Calculated properties

At the r²SCAN level, RuBiS (Pbca) shows a V/N of 19 Å³/atom.

According to r²SCAN, Au2Mo3N2 (P63/mmc) has a V/N of 13 Å³/atom.